Calculated properties

a free-standing (100) film of 6 cation layers cut from non-polar orthorhombic (Pbcn) ZrO2, indexed on a 5.0 × 5.6 × 5.2 Å cell, with 1 H2O taken up on each face per 29 Å² cell by HSE06 on r2SCAN+rVV10 geometries (remark: not checked against measurements; the Pbcn crystal isn't quite a minimum) → energy relative to the bulk monoclinic (P21/c) phase and free H2O at 0 K 380.2 meV per cation
free-standing (010) slab of monoclinic (P21/c) Hf₀.₅Zr₀.₅O₂ with 6 cation layers, alternating Hf/Zr layers, coverage of 3 H₂O per 27 Å² surface cell on each side by LDA on r2SCAN+rVV10 geometries (remark: not checked against measurements) → energy relative to the bulk monoclinic (P21/c) phase and free H2O at 0 K -302.6 meV per cation
freestanding HfO₂ membrane with (100) faces and 6 cation layers, derived from the antipolar orthorhombic Pbca polymorph, H₂O adsorbed on both surfaces at 1 per 26 Å² each, indexed to lattice parameters 10.0, 5.2 and 5.0 Å by one-shot HSE06 on r2SCAN+rVV10 orbitals and geometries (remark: not checked against measurements) → energy relative to the bulk monoclinic (P21/c) phase and free H2O at 0 K 288.5 meV per cation, energy of the crystal that it was cut from relative to the bulk monoclinic (P21/c) phase 56.9 meV per cation